Ni3AgSn2Bi (Cm), (010) surface, 6.3 Å film / hybrid DFT (HSE06) (remark: doubtful: it includes the strain energy of another functional's geometry) / surface energy per unit area: 0.9 J m-2
tetragonal CoV7 (I4/mmm), (100)-oriented surface, 8.2 Å thick film / DFT (r2SCAN) / average nearest-neighbor distance: 2.442 Å / separation of the film's two opposite outermost atomic planes: 6.282 Å / minimum nearest-neighbour distance: 2.341 Å
monoclinic SnPb6Se4Te3 (Cm), neutral tellurium antisite on the selenium site (TeSe) (site 2 of 4), supercell size: 42 atoms, reference: pure elements / DFT (r2SCAN) / energy of formation: 0.4 eV
CuPtSb (F-43m) / DFT (r2SCAN) / electronic density of states near the Fermi level (within about 0.4 eV): 0.461 states/eV per atom
trigonal ordered Ba0.5Sr0.5AgZn (P-3m1), neutral strontium vacancy (VSr), supercell size: 24 atoms, reference: pure elements / optB88-vdW (remark: doubtful: it includes the strain energy of another functional's geometry) / energy of formation: 2.4 eV
rhombohedral PdIr2Cr (R-3m), (11-20)-oriented surface, 5.4 Å thick film / DFT (PBEsol) / electronic density of states near the Fermi level (within about 0.2 eV): 1.151 states/eV per atom
GaSnBi, (110) film, about 12 Å thick / DFT (PBEsol) (remark: doubtful) / electronic density of states near the Fermi level (within about 0.2 eV): 0.436 states/eV per atom
orthorhombic AlFe2CrB4 (Pmmm), substitutional germanium on the aluminum site (GeAl), 1 in every 4 substituted / DFT (PBEsol) / ΔE_sub: 1.6 eV
monoclinic ordered Cd0.25Zn0.75S0.5Se0.5 (Cm), (010)-oriented surface, 5.9 Å thick film / DFT (r2SCAN) / VBM depth below vacuum: 6.1 eV
tetragonal PdCoTi4 (P4/mmm) / MACE-MPA-0 (machine-learned potential) (remark: doubtful: it relaxed to a cell whose proportions differ from the given one's by over 8%) / single-crystal elastic constant C44: 67.44 GPa / VRH Poisson's ratio: 0.367 / aggregate compressional wave velocity VP: 5.824 km/s / transverse acoustic velocity vT in polycrystalline form: 2.669 km/s / Debye temperature from elastic constants: 361.2 K
orthorhombic Ag5Au6Ge (Immm), neutral silver vacancy (VAg) (site 2 of 3), supercell size: 36 atoms, reference: pure elements / DFT (r2SCAN) / energy of formation: 0.5 eV
rhombohedral Y4La (R-3m), (0001)-oriented surface, 14.4 Å thick film / DFT (r2SCAN) / electronic density of states near the Fermi level (within about 0.2 eV): 1.683 states/eV per atom
wolframite-type MgWO4 (P2/c), Ir substituting for W, 1 in 8 / BLYP / total spin moment per cell: 3 μB
BaSc4Al5 (P4/mmm), Zn substituting for Al (site 3 of 3), 1 in 20 / DFT (PBEsol) / ΔE_sub: 0.1 eV
Y2Sc2BiTe3 (Cmmm) / DFT (r2SCAN) / ΔEf: -1.3 eV per atom
tetragonal yttrium tetraboride (P4/mbm) / DFT (PBEsol) / ΔEf: -0.6 eV per atom; vs experimental value: formation enthalpy = -261.7 kJ/mol (UB4 type, 298 K, reaction calorimetry with Pt)
trigonal Nb2HfC3 (P-3m1) / MACE-MPA-0 (machine-learned potential) / shear modulus (VRH average): 184.2 GPa / modulus of elasticity (Hill average): 461.4 GPa / single-crystal elastic constant C11: 539.4 GPa / single-crystal elastic constant C12: 174.0 GPa / single-crystal elastic constant C13: 207.2 GPa / single-crystal elastic constant C33: 538.6 GPa
cubic Ag3NaS2 (Fd-3m) / hybrid DFT (HSE06) / ΔEf: -0.4 eV per atom
rhombohedral GaMo2C (R3m), substitutional fluorine on the carbon site (FC), 1 in every 7 substituted / vdW-DF3-opt2 / electronic density of states near the Fermi level (within about 0.4 eV): 0.567 states/eV per atom
cubic ZnCoIrZr (F-43m), (110)-oriented surface, 10.8 Å thick film / DFT (PBEsol) / electronic density of states near the Fermi level (within about 0.2 eV): 0.650 states/eV per atom
tetragonal Zn8Pd6IrCo (I4/mmm) / MACE-MPA-0 (machine-learned potential) (remark: doubtful: it relaxed to a cell whose proportions differ from the given one's by over 8%) / Debye temperature from elastic constants: 239.3 K
Sc3Rh2Ag (P4/mmm) / PET-OMat-S (machine-learned potential) / minimum optical phonon frequency ω_min at the Γ point (imaginary modes negative): 74.54 1/cm
YZnSn2 (P4/nmm), (100) surface, 6.5 Å film / hybrid DFT (HSE06) (remark: doubtful: it includes the strain energy of another functional's geometry) / surface energy per unit area: 1.0 J m-2
La2Au7Al3 (P2/m), Ga substituting for Al (next to 2 Al and 6 Au), 1 in 6 / hybrid DFT (HSE06) / ΔE_sub: 0.3 eV
orthorhombic RhSr2BaO5 (Immm), (100)-oriented surface, 3.8 Å thick film / DFT (r2SCAN) / average nearest-neighbor distance: 2.147 Å / separation of the film's two opposite outermost atomic planes: 3.120 Å / minimum nearest-neighbour distance: 1.962 Å
BeHgGeSe4 (I-4), Sb substituting for Ge, 1 in 5 / DFT (r2SCAN) / total spin moment per cell: 0.926 μB / maximum site-projected spin moment: 0.114 μB
orthorhombic AlZn2Ag4 (Cmmm) / HISS (remark: doubtful) / electronic density of states near the Fermi level (within about 0.4 eV): 0.219 states/eV per atom
hexagonal ordered ScTe0.5Se0.5 (P63/mmc), (11-20)-oriented surface, 7.8 Å thick film / DFT (PBEsol) / surface energy per unit area: 1.0 J m-2
tetragonal CuGdOSe (P4/nmm), substitutional arsenic on the selenium site (AsSe), 1 in every 8 substituted / DFT (r2SCAN) (remark: doubtful) / total spin moment per cell: 56.33 μB / maximum site-projected spin moment: 6.913 μB
rhombohedral CuCs5Sb2 (R-3m), (11-20)-oriented surface, 9.5 Å thick film / r²SCAN+rVV10 / surface energy per unit area: 0.4 J m-2
cubic manganese aluminum (Pm-3m), substitutional rhenium on the aluminum site (ReAl), 1 in every 16 substituted / DFT (r2SCAN) / electronic density of states near the Fermi level (within about 0.4 eV): 0.486 states/eV per atom / spin polarization P close to the Fermi level: -39.11 % / maximum site-projected spin moment: 3.496 μB
tetragonal MnCrV4 (P4/mmm) / mBEEF / electronic density of states near the Fermi level (within about 0.4 eV): 0.877 states/eV per atom